formula & symmetry & case & theory & Seebeck coefficient α for a doping density of 1e+18/cm³ at room temperature [uV/K] & Seebeck coefficient α for a doping density of 1e+19/cm³ at room temperature [uV/K] & Seebeck coefficient α for a doping density of 1e+20/cm³ at room temperature [uV/K] & Seebeck coefficient α for a doping density of 1e+21/cm³ at room temperature [uV/K] \\
\hline
C4H14CdCl4N2 & P21/c & holes & HSE06+SOC & 713 & 514 & 318 & 127 \\